Relaxed structures from a DFT study of Bi at the coincidence interface of Mo(110) with Ti-terminated TiN(111)

They can include metastable forms and reference structures, such as a clean host or a free molecule. Learned potentials proposed many of the starting structures, and made any amorphous part.

A periodic cell (BiMo83N39Ti52), relaxed in r2SCAN with the first 40 atoms held:
175
Lattice="7.2762 2.5725 0 -1.819 12.8626 0 1.4082 1.3979 23.1221" pbc="T T T"
N 3.259 3.461 18.85
N 6.189 3.461 18.849
N 0.016 13.747 18.849
N 1.681 6.017 18.855
N 4.643 6.024 18.851
N 7.595 6.029 18.851
N 3.031 8.578 18.867
N 5.992 8.583 18.862
N 7.358 11.148 18.868
N 1.496 11.155 18.86
N 4.421 11.15 18.865
N 2.935 13.741 18.851
N 5.852 13.734 18.855
Ti 1.846 2.611 20.042
Ti 4.768 2.605 20.049
Ti 3.209 5.189 20.025
Ti 6.176 5.189 20.032
Ti 1.546 7.737 20.031
Ti 4.521 7.745 20.024
Ti 7.502 7.755 20.022
Ti 2.92 10.304 20.05
Ti 5.861 10.306 20.041
Ti -0.001 10.304 20.053
Ti 1.472 12.885 20.053
Ti 4.369 12.88 20.054
Ti 5.852 15.462 20.052
Mo 3.229 3.897 22.427
Mo 5.931 3.897 22.409
Mo 2.426 6.517 22.389
Mo 5.132 6.501 22.402
Mo 7.82 6.482 22.423
Mo 1.534 9.121 22.399
Mo 4.26 9.118 22.399
Mo 6.982 9.105 22.392
Mo 0.562 11.66 22.371
Mo 3.323 11.675 22.378
Mo 6.073 11.687 22.39
Mo -0.437 14.193 22.389
Mo 2.311 14.204 22.375
Mo 5.072 14.217 22.37
Mo 0.959 1.239 1.487
Mo 0.058 3.821 1.521
Mo 2.779 3.818 1.511
Mo 5.505 3.816 1.502
Mo 1.897 6.393 1.505
Mo 4.615 6.393 1.513
Mo 0.982 8.972 1.467
Mo 3.717 8.969 1.48
Mo 6.449 8.964 1.487
Mo 0.054 11.538 1.466
Mo 2.787 11.544 1.458
Mo 5.523 11.544 1.465
Mo 1.868 14.105 1.481
Mo 4.599 14.107 1.467
Mo 1.884 2.53 3.718
Mo 4.609 2.526 3.705
Mo 0.972 5.104 3.717
Mo 3.705 5.1 3.719
Mo 6.432 5.097 3.711
Mo 0.065 7.68 3.701
Mo 2.792 7.678 3.707
Mo 5.519 7.678 3.72
Mo -0.842 10.25 3.688
Mo 1.89 10.247 3.695
Mo 4.615 10.253 3.69
Mo 0.97 12.82 3.695
Mo 3.703 12.82 3.692
Mo 5.515 15.393 3.704
Mo 0.983 1.242 5.942
Mo 0.069 3.812 5.942
Mo 2.802 3.808 5.938
Mo 1.883 6.388 5.927
Mo 4.621 6.387 5.937
Mo 0.97 8.966 5.922
Mo 3.705 8.959 5.93
Mo 6.428 8.966 5.929
Mo 0.066 11.535 5.926
Mo 2.793 11.535 5.922
Mo 5.527 11.529 5.933
Mo 1.896 14.105 5.935
Mo 4.622 14.106 5.926
Mo 5.524 3.823 5.958
Mo 0.942 5.061 8.116
Mo 2.797 7.697 8.114
Mo -0.834 10.26 8.131
Mo 1.893 10.262 8.124
Mo 4.603 10.26 8.119
Mo 3.722 12.829 8.148
Mo 1.9 2.506 8.168
Mo 4.645 2.515 8.162
Mo 3.706 5.087 8.169
Mo 6.452 5.082 8.174
Mo 0.059 7.68 8.159
Mo 5.511 7.676 8.156
Mo 0.995 12.826 8.155
Mo 5.543 15.392 8.168
Mo 1.036 1.264 10.403
Mo 2.869 3.713 10.377
Mo 5.583 3.814 10.404
Mo 4.671 6.325 10.361
Mo 7.322 6.367 10.395
Mo 3.64 8.948 10.388
Mo 6.247 8.938 10.37
Mo 0.872 9.046 10.396
Mo 0.14 11.587 10.36
Mo 2.83 11.565 10.351
Mo 5.48 11.552 10.371
Mo 1.979 14.124 10.391
Mo 4.707 14.144 10.379
Bi 1.823 6.333 10.502
Ti 1.812 2.603 12.725
Ti 4.712 2.588 12.729
Ti 3.29 5.168 12.748
Ti 6.191 5.169 12.733
Ti 1.42 12.877 12.74
Ti 4.353 12.872 12.746
Ti 5.787 15.453 12.728
Ti 0.299 5.168 12.786
Ti 1.673 7.806 12.831
Ti 4.665 7.761 12.76
Ti 0.025 10.307 12.759
Ti 3.014 10.311 12.768
Ti 5.992 10.316 12.765
N 3.257 1.738 13.931
N 1.773 4.33 13.923
N 4.701 4.32 13.926
N 7.617 4.317 13.927
N 0.219 6.909 13.928
N 3.177 6.912 13.914
N 6.114 6.899 13.926
N 4.532 9.474 13.928
N 0.005 12.024 13.938
N 2.941 12.027 13.937
N 5.886 12.034 13.938
N 4.358 14.597 13.934
N 1.568 9.481 13.951
Ti 3.223 3.462 15.127
Ti 6.15 3.459 15.13
Ti 1.704 6.048 15.145
Ti 4.635 6.049 15.129
Ti 7.571 6.039 15.137
Ti 0.127 8.609 15.149
Ti 6.037 8.623 15.14
Ti 1.509 11.173 15.14
Ti 4.459 11.175 15.143
Ti -0.021 13.746 15.127
Ti 2.909 13.742 15.129
Ti 5.842 13.746 15.133
Ti 3.091 8.614 15.154
N 1.793 2.6 16.386
N 4.719 2.598 16.39
N 3.197 5.171 16.384
N 6.135 5.171 16.385
N 1.627 7.742 16.398
N 4.581 7.742 16.393
N 7.529 7.743 16.388
N 0.062 10.315 16.405
N 3.006 10.316 16.404
N 5.95 10.315 16.404
N 1.475 12.888 16.398
N 4.405 12.886 16.4
N 5.826 15.461 16.395
Ti 3.12 6.873 17.649
Ti 6.074 6.879 17.646
Ti 7.447 9.442 17.648
Ti 1.747 4.311 17.65
Ti 4.692 4.315 17.65
Ti 7.632 4.314 17.657
Ti 1.562 9.439 17.653
Ti 4.5 9.439 17.652
Ti 0.046 12.022 17.656
Ti 2.973 12.018 17.654
Ti 5.902 12.015 17.655
Ti 1.469 14.604 17.657
Ti 4.396 14.599 17.656

A periodic cell (BiMo83N39Ti52), relaxed in r2SCAN with the first 40 atoms held:
175
Lattice="7.2762 2.5725 0 -1.819 12.8626 0 1.4082 1.3979 23.1221" pbc="T T T"
N 3.259 3.461 18.85
N 6.189 3.461 18.849
N 0.016 13.747 18.849
N 1.681 6.017 18.855
N 4.643 6.024 18.851
N 7.595 6.029 18.851
N 3.031 8.578 18.867
N 5.992 8.583 18.862
N 7.358 11.148 18.868
N 1.496 11.155 18.86
N 4.421 11.15 18.865
N 2.935 13.741 18.851
N 5.852 13.734 18.855
Ti 1.846 2.611 20.042
Ti 4.768 2.605 20.049
Ti 3.209 5.189 20.025
Ti 6.176 5.189 20.032
Ti 1.546 7.737 20.031
Ti 4.521 7.745 20.024
Ti 7.502 7.755 20.022
Ti 2.92 10.304 20.05
Ti 5.861 10.306 20.041
Ti -0.001 10.304 20.053
Ti 1.472 12.885 20.053
Ti 4.369 12.88 20.054
Ti 5.852 15.462 20.052
Mo 3.229 3.897 22.427
Mo 5.931 3.897 22.409
Mo 2.426 6.517 22.389
Mo 5.132 6.501 22.402
Mo 7.82 6.482 22.423
Mo 1.534 9.121 22.399
Mo 4.26 9.118 22.399
Mo 6.982 9.105 22.392
Mo 0.562 11.66 22.371
Mo 3.323 11.675 22.378
Mo 6.073 11.687 22.39
Mo -0.437 14.193 22.389
Mo 2.311 14.204 22.375
Mo 5.072 14.217 22.37
Mo 0.944 1.244 1.489
Mo 0.05 3.824 1.518
Mo 2.769 3.818 1.516
Mo 5.493 3.823 1.493
Mo 1.888 6.394 1.503
Mo 4.608 6.395 1.518
Mo 0.973 8.975 1.472
Mo 3.709 8.968 1.474
Mo 6.438 8.967 1.489
Mo 0.045 11.541 1.465
Mo 2.782 11.543 1.459
Mo 5.515 11.542 1.456
Mo 1.857 14.106 1.48
Mo 4.589 14.11 1.475
Mo 1.86 2.539 3.711
Mo 4.594 2.539 3.71
Mo 0.954 5.108 3.719
Mo 3.686 5.108 3.722
Mo 6.418 5.102 3.727
Mo 0.05 7.68 3.702
Mo 2.776 7.681 3.708
Mo 5.504 7.681 3.711
Mo -0.861 10.249 3.691
Mo 1.877 10.247 3.685
Mo 4.596 10.257 3.704
Mo 0.954 12.826 3.679
Mo 3.691 12.823 3.684
Mo 5.492 15.4 3.699
Mo 0.943 1.261 5.947
Mo 0.027 3.83 5.947
Mo 5.495 3.837 5.947
Mo 1.859 6.392 5.948
Mo 0.95 8.952 5.921
Mo 3.692 8.955 5.923
Mo 6.41 8.962 5.943
Mo 0.019 11.501 5.864
Mo 2.779 11.529 5.921
Mo 5.5 11.525 5.914
Mo 4.594 14.112 5.923
Mo 1.894 14.154 5.869
Mo 2.769 3.84 5.951
Mo 4.585 6.397 5.953
Mo -0.861 10.241 8.147
Mo 1.898 10.169 8.13
Mo 4.593 10.246 8.139
Mo 3.783 12.813 8.148
Mo 1.813 2.63 8.189
Mo 4.59 2.55 8.194
Mo 0.929 5.113 8.188
Mo 3.675 5.106 8.195
Mo 6.382 5.111 8.202
Mo 0.011 7.677 8.151
Mo 2.745 7.671 8.161
Mo 5.474 7.678 8.179
Bi 0.964 12.847 8.187
Mo 5.412 15.42 8.185
Mo 0.997 1.272 10.421
Mo 2.745 3.827 10.426
Mo 5.513 3.844 10.434
Mo 1.78 6.352 10.39
Mo 4.517 6.364 10.397
Mo 7.257 6.381 10.42
Mo 0.876 8.936 10.411
Mo 3.603 8.928 10.404
Mo 6.327 8.927 10.392
Mo 0.041 11.501 10.437
Mo 5.449 11.516 10.411
Mo 2.775 11.55 10.355
Mo 4.663 14.143 10.4
Mo 1.974 14.176 10.47
Ti 1.807 2.598 12.74
Ti 4.708 2.596 12.747
Ti 0.356 5.175 12.744
Ti 3.282 5.177 12.737
Ti 6.193 5.17 12.731
Ti 3.046 10.303 12.746
Ti 5.786 15.448 12.742
Ti 1.726 7.744 12.765
Ti 4.69 7.748 12.751
Ti 0.061 10.283 12.788
Ti 6.026 10.304 12.777
Ti 1.428 12.88 12.753
Ti 4.371 12.865 12.754
N 3.26 1.737 13.943
N 1.783 4.325 13.928
N 4.701 4.325 13.936
N 7.621 4.312 13.938
N 0.243 6.901 13.924
N 3.193 6.905 13.92
N 6.13 6.903 13.923
N 1.597 9.461 13.935
N 4.553 9.468 13.925
N 0.016 12.018 13.942
N 2.954 12.023 13.934
N 5.9 12.025 13.945
N 4.365 14.59 13.942
Ti 3.226 3.461 15.138
Ti 6.154 3.458 15.134
Ti 1.71 6.042 15.139
Ti 4.646 6.042 15.136
Ti 7.575 6.037 15.135
Ti 0.147 8.605 15.15
Ti 3.099 8.614 15.14
Ti 6.047 8.616 15.144
Ti 1.524 11.168 15.14
Ti 4.471 11.172 15.144
Ti -0.014 13.74 15.136
Ti 2.918 13.741 15.135
Ti 5.854 13.74 15.141
N 1.795 2.598 16.391
N 4.723 2.596 16.394
N 3.203 5.17 16.388
N 6.14 5.17 16.388
N 1.638 7.74 16.395
N 4.587 7.741 16.39
N 7.536 7.741 16.388
N 0.072 10.312 16.405
N 3.014 10.312 16.402
N 5.962 10.312 16.401
N 1.48 12.884 16.4
N 4.411 12.883 16.403
N 5.829 15.457 16.398
Ti 3.125 6.873 17.645
Ti 6.077 6.878 17.646
Ti 4.505 9.437 17.648
Ti 7.451 9.441 17.647
Ti 1.75 4.312 17.651
Ti 4.695 4.313 17.654
Ti 7.634 4.314 17.657
Ti 1.565 9.437 17.651
Ti 0.049 12.02 17.657
Ti 2.975 12.016 17.654
Ti 5.906 12.011 17.653
Ti 1.472 14.602 17.659
Ti 4.399 14.597 17.657
